Calculated properties

## ZnHg3Se4 [Amm2]
r2SCAN+D3(BJ) results
remark: doubtful: it includes the strain energy of another functional's geometry
E_mix (ref. HgSe and ZnSe, both P42/mnm): 20.27 meV atom⁻¹